MeCpH* → MeCp* + H* on Rh(100), MeCpH: 1-methylcyclopentadiene / rev-vdW-DF2 / length of the breaking C-H bond in the transition state 1.30 Å / magnitude of the TS imaginary frequency with the slab atoms held fixed 146 cm^-1 / q_Bader(ads) at the TS -0.14 e / ZPE correction to Ea,fwd -0.10 eV
amorphous hydrogenated silicon carbide (a-SiC:H) containing 42 at.% hydrogen (Si40C44H60 model), reaction Si-CH3 + CH3OH → Si-OCH3 + CH4 of one molecule with one Si-CH3 bond, single Si–C bond (1.87 Å) selected for a low-lying transition state, with the Si under attack coordinated by 1 H + 3 C and the leaving C coordinated by 3 H + 1 Si, angles to the bond 107°, 112° and 114° / transition-state theory on r2SCAN+rVV10 (remark: not checked against measurements; the glass is a bond-switching model; no tunnelling or back reaction) / base-10 logarithm of the ZPE-inclusive rate prefactor in s⁻¹ at 25 °C 14.7 / decadic logarithm of the rate coefficient in s⁻¹ for a molecule in the site neighbouring the bond at 400 °C 0.2 / decadic logarithm of the rate in s⁻¹, normalised per bond, with the dissolved molecules in equilibrium with 1 bar of gas at 400 °C -8.2 / base-10 logarithm of the ZPE-inclusive rate prefactor in s⁻¹ at 400 °C 13.5 / decadic logarithm of the rate coefficient in s⁻¹ for a molecule in the site neighbouring the bond at 900 °C 5.5 / decadic logarithm of the rate in s⁻¹, normalised per bond, with the dissolved molecules in equilibrium with 1 bar of gas at 900 °C -2.8
amorphous In-Ga oxide (In:Ga = 1:1), Ga atom (with a share of the trapped electrons; neighbours O at 1.88, 1.96, 2.00 and 2.22 Å; nearest metal In at 2.86 Å; 1.57 Å from the defect) at an O vacancy with one H 2.1 Å away (charge -1; as H on metal; the missing O was bonded to 2 In and 1 Ga; the metals nearest to the vacant site are Ga at 1.6 Å, In at 2.0 Å, In at 2.2 Å, In at 3.7 Å and Ga at 3.7 Å) / LAK on r2SCAN geometries (remark: such values missed their lab check; a learned potential made the glass; it may ionize in a larger cell; metals trap two of the electrons, and in HSE06 such forms are almost never as stable as charge +1) / ⁷¹Ga quadrupolar coupling constant C_Q -21.5 MHz / electric-field-gradient (EFG) asymmetry η 0.65
lanthanum and scandium co-doped monoclinic ZrO2 (P21/c) on 3.12% and 3.12% of cation sites respectively, with 1.56% of O sites vacant for charge compensation, zero external stress, random alloy modelled by one Zr30LaScO63 SQS / LDA (remark: not checked against measurements) / smallest pseudocubic lattice constant 5.096 Å / length of the middle pseudocubic axis 5.191 Å / longest pseudocubic lattice parameter 5.249 Å
hydrogen atom adsorbed on Al/Rh-terminated RhAl (110) at a PF3 precoverage of 3.0 per nm², 1.01 nm² of surface per periodic cell / RPBE//rev-vdW-DF2 (remark: the same calculation in rev-vdW-DF2 missed its lab check on clean surfaces) / formation energy with H2(g) as the reference state -0.34 eV / adsorption energy difference from the bare surface (positive if weaker) 0.03 eV
amorphous ZrF4, top Zr atom (originally bonded to 6 F) carrying 4 OCH3 (the surface has 4 F fewer), simulation cell with a 1.39 nm² cross-section parallel to the surface / r2SCAN+rVV10 (remark: a state may be metastable; one site of one small amorphous model) / Zr Bader charge 2.74 e / Σq_Bader over the ligands -2.39 e / displacement of the Zr atom toward the vacuum -0.15 Å / bond length from the Zr atom to its nearest bonded surface atom 2.10 Å / remaining surface coordination of the Zr atom, ligands excluded 3
aqueous oxidation of the Si-H bond of Si(OSiH3)2(SiH3)-H (a cluster model of silicon's native oxide) by H2O2 with HF, cluster + 3 explicit waters, 1 mol dm⁻³ etchant as a preassociated complex, competing non-lowest path, single-step oxidation / LC-ωPBE-D3(BJ)/SMD//B3LYP-D4 (remark: this method missed its lab check) / maximum Gibbs energy rise from the reactants or any minimum to a later transition state at 25 °C 172.1 kJ mol⁻¹
bare InAs(001)-β2(2×4), reaction H2S(g) → SH* + H* (dissociative adsorption; SH goes to the In atom and H to the As atom) at a threefold atom at the trench's edge and the dimer atom that it bears (bare In and bare As), cell cross-section 2.96 nm² parallel to the surface / rev-vdW-DF2//r2SCAN+rVV10 (remark: r2SCAN+rVV10 missed its lab check on barriers) / transition-state energy relative to the adsorbed state 0.68 eV / ΔETS with reactants at infinite separation as reference 0.13 eV / activation energy of the reverse reaction 0.82 eV
gallium zinc oxide (amorphous, 5 Ga per 1 Zn), H atom (neighbours Ga at 1.54 Å (which has 3 O), Zn at 2.23 Å (4 O); nearest O at 2.63 and 2.66 Å) at an O vacancy holding one H (charge 0; as H on metal; the missing O was bonded to 2 Ga and 1 Zn; nearest metals Ga at 1.6 Å, Zn at 2.1 Å, Ga at 2.8 Å, Ga at 3.1 Å and Ga at 3.2 Å) / r2SCAN (remark: a learned potential made the glass; this form is never the stable one in HSE06) / s contribution to the local spin moment in the PAW sphere 0.002 electrons
cubic dysprosia, Bi replacing Dy, site 8a, first coordination shell 6 × O, average site–O distance 2.28 Å / HSE06 (remark: a further charge may be stable) / q_max (stable charge states) 2 e / minimum stable charge state -2 e
interstitial F impurity in the subsurface of Ir(211) (stepped), weakest-bound of 7 F_ads per cell (9.6 nm⁻²) taken to its lowest-energy F_sub site ≤ 2.15 Å deep, the rest remaining F_ads / RPBE on rescaled rev-vdW-DF2 geometries (remark: the same calculation in rev-vdW-DF2 missed its lab check on pure metals; metastable, as a structure with a displaced host atom lies over 1 eV lower) / energy relative to adsorbed F 5.27 eV
beta-Ga2O3 (C2/m), Au on Ga's site, on the Ga site with 6 O neighbours at a mean 2.00 Å, net spin 0 μB at charge 0 and 1 μB at charge -1 / HISS (remark: such barriers missed their lab check, and real ones can be far lower) / classical electron capture barrier at charge 0 from the configuration coordinate diagram 0.00 eV / electron capture barrier from Marcus theory (initial charge state 0) 0.00 eV